Computed values

C₈H₄Cl₂N₂ (C2/c) by hybrid DFT (HSE06) => calculated minimum direct band gap 3.52 eV, calculated band-gap energy (incl. SOC) 3.40 eV
HfTcRhSn (F4̄3m) by hybrid DFT (HSE06) => calculated minimum direct band gap 0.27 eV, calculated band-gap energy (incl. SOC) 0.25 eV, calculated smallest same-k valence-to-conduction gap with SOC 0.25 eV